Simulation summary

1. clean GaAs(001)-c(4×4)α, neutral P atom on As's site, 1.28 nm² cell: rev-vdW-DF2//r²SCAN+rVV10 (remark: r2SCAN+rVV10 missed its lab check) segregation energy from the eighth atomic layer to the top atomic layer (negative if favourable) 0.35 eV, segregation energy from the eighth atomic layer to the second atomic layer (a fourfold site) (negative if favourable) 0.06 eV, segregation energy from the eighth atomic layer to the second atomic layer (a fourfold site next to two anions) (negative if favourable) 0.12 eV, segregation energy from the eighth atomic layer to the second atomic layer (a threefold site) (negative if favourable) 0.24 eV, segregation energy from the eighth atomic layer to the second atomic layer (a threefold site next to one anion) (negative if favourable) 0.25 eV, segregation energy from the eighth atomic layer to the fourth atomic layer (negative if favourable) -0.05 eV
2. gas-phase dissociative electron attachment e⁻ + WO2(NEtMe)2 → WO2(NEtMe) + NEtMe⁻: r²SCAN-D4//ωB97X-D3(BJ) (remark: not checked against measurements) thermodynamic threshold energy at 0 K 3.20 eV